Simulation summary

1. (110)-oriented Pd₂Pt₃ surface (space group I4/mmm, no. 139), 5.8 Å thick film: r²SCAN mean nearest-neighbor separation 2.716 Å, film thickness measured between the outermost atomic centers 4.038 Å, separation of the closest pair of atoms 2.689 Å
2. Al₃Zr₂, (110) surface slab, approximately 9 Å thick, {210} in cubic notation, with tin replacing the outermost aluminum: v2-sregTM work function φ 3.76 eV
3. Ag₃Zr₃S₈ (space group R-3m, no. 166), zirconium-site tin (Sn_Zr), 1/6 substitution: r²SCAN substitution energy 4.07 eV
4. CdS (space group R3m, no. 160): HSE a-axis lattice constant 4.166 Å, cell length c 40.72 Å
5. (11-20)-oriented BiHf₄AsP₂ surface (space group P-6m2, no. 187), 9.3 Å thick film: HSE (remark: doubtful: it includes the strain energy of another functional's geometry) γ_surf 1.66 J m⁻²
6. OsFrF₆ (space group R-3, no. 148): r2SCAN+D3(BJ)-ATM computed electronic band gap 2.16 eV
7. NiCo₄Ru₃Fe₂ (space group Pm, no. 6): BLYP density of electronic states g(E) within roughly 0.4 eV on either side of the Fermi level 1.298 states/eV per atom, spin polarisation near the Fermi level -5.93 %, largest single-site spin moment (m_max) 2.531 μ_B
8. (010)-oriented Al₄RhIr surface (space group C2/m, no. 12), 3.6 Å thick film: PBEsol+DMFT largest long-lived d-shell local moment in the paramagnetic state 0.000 μ_B, max. instantaneous d moment 1.105 μ_B, QP mass enhancement 1.018
9. Al₃Pd₂Nb (space group P4/mmm, no. 123): LDA (remark: doubtful: it includes the strain energy of another functional's geometry) E_form -0.70 eV per atom
10. (010)-oriented NbTaSnO₆ surface (space group Cm, no. 8), 5.8 Å thick film: mBEEF (remark: doubtful: it includes the strain energy of another functional's geometry) γ_surf 0.46 J m⁻²
11. In₄GeS₃ (space group Pmmn, no. 59): r2SCAN+SOC density of electronic states g(E) within roughly 0.4 eV on either side of the Fermi level 0.234 states/eV per atom
12. Zr3S3Se2Te (space group P3m1), P substituting for Se (site 2 of 2), 25% P: optB88-vdW density of electronic states g(E) within roughly 0.4 eV on either side of the Fermi level 0.226 states/eV per atom
13. MgLaPd2Ge2, (10-10) film, about 8 Å thick (on the ordered crystal's own axes), with Ag for the outermost Pd: rev-vdW-DF2 work function φ 4.47 eV
14. CuBaO₂ (space group P3₁21, no. 152), neutral missing barium atom (v_Ba), 36-atom supercell: HISS density of electronic states g(E) within roughly 0.4 eV on either side of the Fermi level 0.227 states/eV per atom
15. (010)-oriented ordered In₀.₅Al₀.₅N surface (space group Pna2₁, no. 33), 16.6 Å thick film: AM05 (remark: doubtful: it includes the strain energy of another functional's geometry) γ_surf 1.89 J m⁻²
16. Ta₇HfC₈ (space group P2/m, no. 10), neutral antisite hafnium on the tantalum sublattice (Hf_Ta) (site 1 of 5), 32-atom supercell: r²SCAN density of electronic states g(E) within roughly 0.4 eV on either side of the Fermi level 0.283 states/eV per atom
17. BiSb₂GaSe₆ (space group Cm, no. 8): HSE computed electronic band gap 0.85 eV
18. BiPd₂Te₃ (space group P-3m1, no. 164), bismuth-site molybdenum (Mo_Bi), 1/6 substitution: rev-vdW-DF2 (remark: doubtful: it includes the strain energy of another functional's geometry) substitution energy 3.36 eV
19. (110)-oriented Co₂RuGeSi₂ surface (space group P4mm, no. 99), 8.1 Å thick film: GGA-PBEsol mean nearest-neighbor separation 2.360 Å, film thickness measured between the outermost atomic centers 6.701 Å, separation of the closest pair of atoms 2.252 Å
20. (10-11)-oriented AlB2-type MgB₂ surface (space group P6/mmm, no. 191), 10.6 Å thick film: HSE density of electronic states g(E) within roughly 0.2 eV on either side of the Fermi level 0.187 states/eV per atom
21. Pd₅Mo (space group Cmmm, no. 65): PET-MAD-S 1.6 (machine-learned potential) lowest zone-center optical phonon frequency (negative if imaginary) 114.1 1/cm
22. ZnRh₂LaSi (space group P4/nmm, no. 129), neutral hydrogen at an interstitial site (Hᵢ), pure-element reservoirs, 30-atom supercell: r2SCAN+rVV10+SOC (remark: doubtful: it includes the strain energy of another functional's geometry) defect formation enthalpy ΔHf 0.02 eV
23. VMnMgP₂O₈F₂ (space group P-1, no. 2), neutral missing fluorine atom (Va_F), 30-atom supercell: r²SCAN total magnetic moment per cell 13 μ_B, largest single-site spin moment (m_max) 4.182 μ_B
24. (10-10)-oriented MoZr₂B₆ surface (space group P6/mmm, no. 191), 4.6 Å thick film: r²SCAN γ_surf 2.79 J m⁻²
25. ScFeGa3 (space group Pm-3m): GGA-PBEsol density of electronic states g(E) within roughly 0.4 eV on either side of the Fermi level 0.506 states/eV per atom, spin polarisation near the Fermi level -7.58 %, largest single-site spin moment (m_max) 0.345 μ_B
26. (010)-oriented BiSnAu₂In surface (space group C2/m, no. 12), 6.7 Å thick film: GGA-PBEsol (remark: doubtful) density of electronic states g(E) within roughly 0.2 eV on either side of the Fermi level 0.369 states/eV per atom
27. (110)-oriented AuV₂S₄ surface (space group Imm2, no. 44), 12.3 Å thick film: GGA-PBEsol work function φ 4.68 eV
28. Ga₃Cu₄AgY₂ (space group P-4m2, no. 115), neutral antisite gallium on the yttrium sublattice (Ga_Y), pure-element reservoirs, 30-atom supercell: HSE (remark: doubtful: it includes the strain energy of another functional's geometry) defect formation enthalpy ΔHf 3.12 eV
29. SnW₂TaS₈, 2D form: HSE12s work function φ 6.19 eV
30. Al₃IrTa₂ (space group P6₃/mmc, no. 194): GGA-PBEsol density of electronic states g(E) within roughly 0.4 eV on either side of the Fermi level 0.512 states/eV per atom, Voigt–Reuss–Hill shear modulus 113.8 GPa, Young's modulus (Voigt–Reuss–Hill average) 286.6 GPa, elastic stiffness c11 335.5 GPa, elastic stiffness c12 112.7 GPa, elastic stiffness c13 134.0 GPa
31. Al₃PtIrMo₃ (space group P3, no. 143): r²SCAN E_form -0.27 eV per atom
32. GaPdLa (space group P-6m2, no. 187): TM density of electronic states g(E) within roughly 0.4 eV on either side of the Fermi level 0.793 states/eV per atom